DFT results

At the DFT (r2SCAN) level, tetragonal Ca₂MgPt₃Zn₄ in P-4m2, #115 shows an E_form of -0.68 eV/atom.
According to DFT (r2SCAN), monoclinic Pd₈PtGe₂ in C2/m, #12 has a Fermi-level DOS projected onto Pd 4d orbitals (per eV per Pd atom) of 0.40, a Fermi-level DOS projected onto Pt 5d orbitals (per eV per Pt atom) of 1.23, a Fermi-level DOS projected onto Ge 4s orbitals (per eV per Ge atom) of 0.10 and a Fermi-level DOS projected onto Ge 4p orbitals (per eV per Ge atom) of 0.27.
According to DFT (r2SCAN), orthorhombic MnNi₄ in Immm, #71 has a reflectivity for light of wavelength 450 nm of 63 %, a reflectivity for light of wavelength 550 nm of 60 %, a reflectivity for light of wavelength 633 nm of 64 % and a reflectivity for light of wavelength 650 nm of 65 %.
According to DFT (r2SCAN), tetragonal Mg₄Sb₂N in I4/mmm, #139 has a volume per atom of 19.3 A^3/atom.
According to r2SCAN+rVV10, monoclinic Ba₆TeS₅ in C2/m, #12 has an EFG Vzz (Te) of -0.39 ×10²¹ V/m² and an asymmetry parameter η of the Te EFG tensor of 0.34.
According to r2SCAN+rVV10 shifted to the HSE06 gap, monoclinic CsBiBeS₃ in P2₁/m, #11 has a refractive index at 589 nm for light polarized at 13° to a of 2.39, an index of refraction along b at a wavelength of 589 nm of 2.68 and a refractive index (589 nm, 33° from c) of 2.70.
At the DFT (r2SCAN) level, Pr4Mn2As5 in P-3m1 shows a volume per atom of 25.3 A^3/atom.
At the r2SCAN+rVV10 level, tetragonal K₂CaZr(C₂O₄)₄·8H₂O in I-4, #82 shows a Zr quadrupolar coupling magnitude of 5.58 MHz and a highest-frequency Zr NQR line of 1.68 MHz.
According to DFT (r2SCAN), tetragonal TaNi₆Zn in P4/mmm, #123 has a Ta atomic magnetic moment μ(Ta) of -0.04 μ_B.
According to r2SCAN+rVV10, La4BiTeS2 in Imma has a Fermi-level DOS projected onto La 5d orbitals (per eV per La atom) of 0.72, a Fermi-level DOS projected onto La 4f orbitals (per eV per La atom) of 0.15, a Fermi-level DOS projected onto Bi 6s orbitals (per eV per Bi atom) of 0.002, a Fermi-level DOS projected onto Bi 6p orbitals (per eV per Bi atom) of 0.16, a Fermi-level DOS projected onto Te 5s orbitals (per eV per Te atom) of 0.002 and a Fermi-level DOS projected onto Te 5p orbitals (per eV per Te atom) of 0.090.
According to r2SCAN+rVV10, monoclinic Tl₃Bi₂PuSe₆ in C2/m, #12 has a maximum integrated spin magnetization within an atomic sphere of 4.84 μ_B.
According to DFT (r2SCAN), tetragonal Ca₂Pt₃ZnAl₄ in P-4m2, #115 has a Pt 5d PDOS per atom integrated over occupied states of 9.2, a platinum 5d band centre (filled states only, Fermi level at zero) of -3.87 eV, a Zn 3d PDOS per atom integrated over occupied states of 9.9, a zinc 3d band centre (filled states only, Fermi level at zero) of -7.73 eV, an Al 3p PDOS per atom integrated over occupied states of 2.4 and an aluminum 3p band centre (filled states only, Fermi level at zero) of -3.29 eV.
At the DFT (r2SCAN) level, monoclinic Y₆AlSe₃S₂ in C2/m, #12 shows a real part of the relative permittivity at 633 nm of -2.1 and an imaginary permittivity ε″ at 633 nm of 7.1.
At the DFT (r2SCAN) level, monoclinic LiBi₂RuO₆ in P2₁/c, #14 shows a hole effective mass at 14° from the normal to the ab plane of 0.69 m_0, a hole effective mass along [010] of 0.73 m_0 and an effective mass of holes at 14° to the a-axis of 1.5 m_0.
At the r2SCAN+rVV10 level, Ra(H2S)(SH)2 in Pmc21 shows an E_hull of 0.0 meV/atom, a cohesive energy of 3.28 eV/atom, a density ρ of 3.41 g/cm^3 and a DFT+SOC formation energy of -0.748 eV/atom.
At the DFT (r2SCAN) level, tetragonal zirconium monosulfide in P4/nmm, #129 shows an imaginary part of the interband dielectric function at 0.5 eV of 12, an imaginary part of the interband dielectric function at 0.75 eV of 12, an imaginary part of the interband dielectric function at 1 eV of 16, an imaginary part of the interband dielectric function at 1.25 eV of 22, an imaginary part of the interband dielectric function at 1.5 eV of 19 and an imaginary part of the interband dielectric function at 2 eV of 12.
At the DFT (r2SCAN) level, monoclinic B₃AsO₆ in C2, #5 shows an elastic stiffness constant C46 of -6.0 GPa.
According to DFT (r2SCAN), LaCu2Ga in R-3m has a La 5d PDOS per atom integrated over occupied states of 2.2, a lanthanum 5d band centre (filled states only, Fermi level at zero) of -2.08 eV, a La 4f PDOS per atom integrated over occupied states of 0.2, a lanthanum 4f band centre (filled states only, Fermi level at zero) of -1.88 eV, a Cu 3d PDOS per atom integrated over occupied states of 9.7 and a copper 3d band centre (filled states only, Fermi level at zero) of -3.41 eV.
At the DFT (r2SCAN) level, La3Al2Si4 in C2/m shows an imaginary part of the interband dielectric function at 0.5 eV of 57, an imaginary part of the interband dielectric function at 0.75 eV of 45, an imaginary part of the interband dielectric function at 1 eV of 30, an imaginary part of the interband dielectric function at 1.25 eV of 27, an imaginary part of the interband dielectric function at 1.5 eV of 24 and an imaginary part of the interband dielectric function at 2 eV of 21.
According to DFT (r2SCAN), tetragonal MgZr₄Zn₅ in P4/mmm, #123 has an EFG Vzz (Mg) of -0.98 ×10²¹ V/m², an asymmetry parameter η of the Mg EFG tensor of 0.00, a Mg quadrupolar coupling magnitude of 4.72 MHz and a highest-frequency Mg NQR line of 1.42 MHz.
According to DFT (r2SCAN), Pd7InBi2Sb2 in C2/m has a Bader partial charge averaged over Pd sites of -0.36 e, a Bader partial charge averaged over In sites of 0.81 e, a Bader partial charge averaged over Bi sites of 0.42 e and a Bader partial charge averaged over Sb sites of 0.44 e.
At the r2SCAN+rVV10 level, monoclinic TlPtH₂Cl₈ in C2/m, #12 shows an absolute value of the spin moment μS at the Tl site (SOC included) of 0.24 μ_B.
According to DFT (r2SCAN), monoclinic Sr₃Zn₇Ga₄ in C2/m, #12 has an E_form of -0.31 eV/atom.
According to DFT (r2SCAN), Hf2Rh2Au in P4/mbm has a shortest Hf–Rh bond length of 2.64 angstrom and a shortest Rh–Au bond length of 2.90 angstrom.